amorphous In-Ga-Zn oxide (In:Ga:Zn = 4:2:3), Zn atom (bonded to 4 O; to 5 O without the defect; 3.50 Å from the defect) at an O vacancy with one H 2.8 Å away (charge -1; as H on metal; the missing O was bonded to 3 In; the metals nearest to the vacant site are In at 1.9 Å, In at 2.0 Å, In at 2.5 Å, In at 3.1 Å and In at 3.2 Å) by r2SCAN (remark: such values missed their lab check; a learned potential made the glass; metals trap two of the electrons, and in HSE06 such forms are almost never as stable as charge +1; the sign means little, as η is near 1) → quadrupole coupling C_Q of ⁶⁷Zn -13.6 MHz, field-gradient asymmetry η 0.93
amorphous ternary oxide containing indium and zinc in a mole ratio of 1 to 5, Zn atom (bonded to 5 O; to 4 O without the defect; 2.64 Å from the defect) at interstitial H (charge -1; as a hydroxyl; nearest metals Zn at 2.5 Å, Zn at 2.6 Å, Zn at 2.6 Å, Zn at 2.7 Å and In at 2.7 Å) by r2SCAN (remark: such values missed their lab check; a learned potential made the glass; it may ionize in a larger cell; metals trap two of the electrons, and in HSE06 such forms are almost never as stable as charge +1; includes a lasting rearrangement of the glass) → quadrupole coupling C_Q of ⁶⁷Zn 14.1 MHz, field-gradient asymmetry η 0.69
amorphous ternary oxide containing gallium and zinc in a mole ratio of 1 to 5, Zn atom (bonded to 4 O; 3.90 Å from the defect) at interstitial H (charge -1; as H on metal; nearest metals Zn at 1.7 Å, Zn at 1.8 Å, Zn at 2.8 Å, Zn at 3.3 Å and Zn at 3.4 Å) by LAK on r²SCAN geometries (remark: such values missed their lab check; a learned potential made the glass; usually not the lowest form at this charge) → quadrupole coupling C_Q of ⁶⁷Zn -25.5 MHz
amorphous ternary oxide containing gallium and zinc in a mole ratio of 1 to 1, Zn atom (bonded to 4 O; 3.52 Å from the defect) at interstitial H (charge +1; as a hydroxyl; nearest metals Zn at 2.5 Å, Ga at 2.5 Å, Ga at 2.5 Å, Ga at 2.6 Å and Zn at 2.8 Å) by HSE06 on r²SCAN geometries (remark: such values missed their lab check; a learned potential made the glass; includes a lasting rearrangement of the glass) → quadrupole coupling C_Q of ⁶⁷Zn 19.4 MHz
amorphous Ga-Zn oxide (Ga:Zn = 1:2), Zn atom (bonded to 5 O at 1.94 to 2.10 Å), defect-free, quenched sample 3 by LAK on r²SCAN geometries (remark: such values missed their lab check; a learned potential made the glass) → quadrupole coupling C_Q of ⁶⁷Zn 14.9 MHz
amorphous In-Ga-Zn-O (In:Ga:Zn = 2:1:3), Zn atom (bonded to 4 O at 1.98 to 2.09 Å), defect-free, melt-quenched sample 7 by LAK on r²SCAN geometries (remark: such values missed their lab check; a learned potential made the glass) → quadrupole coupling C_Q of ⁶⁷Zn -18.0 MHz
amorphous In-Ga-Zn-O (In:Ga:Zn = 5:1:6), Zn atom (bonded to 4 O; 2.45 Å from the defect) at an O vacancy holding two H (charge 0; as two H on metals; the missing O was bonded to 1 In and 2 Zn; nearest metals Zn at 1.9 Å, In at 2.1 Å, Zn at 2.1 Å, Zn at 2.8 Å and Zn at 3.0 Å) by r2SCAN (remark: such values missed their lab check; a learned potential made the glass; includes a lasting rearrangement of the glass) → quadrupole coupling C_Q of ⁶⁷Zn 25.0 MHz, field-gradient asymmetry η 0.19
amorphous In-Zn oxide (In:Zn = 2:1), Zn atom (bonded to 3 O; to 4 O without the defect; 1.99 Å from the defect) at an O vacancy with one H 2.8 Å away (charge -1; as H on metal; the missing O was bonded to 3 In; the metals nearest to the vacant site are In at 1.4 Å, Zn at 2.0 Å, Zn at 2.4 Å, In at 2.5 Å and Zn at 3.2 Å) by LAK on r²SCAN geometries (remark: such values missed their lab check; a learned potential made the glass; the structure isn't a minimum in HSE06; it may ionize in a larger cell; metals trap two of the electrons, and in HSE06 such forms are almost never as stable as charge +1) → quadrupole coupling C_Q of ⁶⁷Zn 19.4 MHz
amorphous In-Ga-Zn-O (In:Ga:Zn = 2:1:2), Zn atom (bonded to 4 O at 1.89 to 2.06 Å), defect-free, melt-quenched sample 5 by LAK on r²SCAN geometries (remark: such values missed their lab check; a learned potential made the glass) → quadrupole coupling C_Q of ⁶⁷Zn -24.6 MHz
amorphous ternary oxide containing indium and zinc in a mole ratio of 1 to 2, Zn atom (bonded to 4 O; 3.30 Å from the defect) at an O vacancy holding two H (charge +2; as one H on metal and a hydroxyl; the missing O was bonded to 1 In and 3 Zn; nearest metals Zn at 1.7 Å, In at 1.9 Å, Zn at 2.2 Å, Zn at 2.7 Å and In at 3.3 Å) by r2SCAN (remark: such values missed their lab check; a learned potential made the glass) → quadrupole coupling C_Q of ⁶⁷Zn 25.6 MHz, field-gradient asymmetry η 0.52
amorphous In-Ga-Zn-O (In:Ga:Zn = 4:1:1), Zn atom (bonded to 4 O; 3.41 Å from the defect) at an O vacancy holding two H (charge 0; as two H on metals; the missing O was bonded to 4 In; nearest metals In at 2.1 Å, In at 2.2 Å, In at 2.3 Å, In at 2.4 Å and Ga at 3.2 Å) by LAK on r²SCAN geometries (remark: such values missed their lab check; a learned potential made the glass; the sign means little, as η is near 1) → quadrupole coupling C_Q of ⁶⁷Zn 12.9 MHz
amorphous ternary oxide containing indium and zinc in a mole ratio of 1 to 3, Zn atom (bonded to 4 O at 1.98 to 2.03 Å), defect-free, melt-quenched sample 7 by LAK on r²SCAN geometries (remark: such values missed their lab check; a learned potential made the glass; the sign means little, as η is near 1) → quadrupole coupling C_Q of ⁶⁷Zn 10.4 MHz
amorphous In-Ga-Zn-O (In:Ga:Zn = 1:3:6), Zn atom (bonded to 4 O at 1.93 to 2.01 Å), defect-free, melt-quenched sample 5 by r²SCAN with semicore states (remark: such values missed their lab check; a learned potential made the glass) → quadrupole coupling C_Q of ⁶⁷Zn 13.8 MHz
amorphous In-Ga-Zn oxide (In:Ga:Zn = 5:1:3), Zn atom (bonded to 4 O; 1.76 Å from the defect) at an O vacancy (charge +2; the missing O was bonded to 2 In and 2 Zn; nearest metals Zn at 1.8 Å, Zn at 2.0 Å, In at 2.4 Å, In at 2.4 Å and Ga at 3.1 Å) by HSE06 on r²SCAN geometries (remark: such values missed their lab check; a learned potential made the glass; includes a lasting rearrangement of the glass) → quadrupole coupling C_Q of ⁶⁷Zn -24.0 MHz
amorphous ternary oxide containing indium and zinc in a mole ratio of 1 to 1, Zn atom (bonded to 4 O; 3.95 Å from the defect) at interstitial H (charge +1; as a hydroxyl; nearest metals Zn at 2.5 Å, Zn at 2.6 Å, Zn at 2.6 Å, In at 2.6 Å and In at 2.8 Å) by r2SCAN (remark: such values missed their lab check; a learned potential made the glass; the sign means little, as η is near 1) → quadrupole coupling C_Q of ⁶⁷Zn 23.1 MHz, field-gradient asymmetry η 0.99
amorphous In-Ga-Zn-O (In:Ga:Zn = 1:2:1), Zn atom (bonded to 5 O at 1.96 to 2.33 Å), defect-free, melt-quenched sample 6 by r²SCAN with semicore states (remark: such values missed their lab check; a learned potential made the glass) → quadrupole coupling C_Q of ⁶⁷Zn 9.1 MHz
amorphous In-Ga-Zn-O (In:Ga:Zn = 1:1:4), Zn atom (bonded to 4 O; to 5 O without the defect; 2.23 Å from the defect) at an O vacancy (charge +2; the missing O was bonded to 2 In and 2 Zn; nearest metals Zn at 2.2 Å, Zn at 2.2 Å, Ga at 2.7 Å, In at 2.8 Å and In at 2.9 Å) by HSE06 on r²SCAN geometries (remark: such values missed their lab check; a learned potential made the glass) → quadrupole coupling C_Q of ⁶⁷Zn -22.0 MHz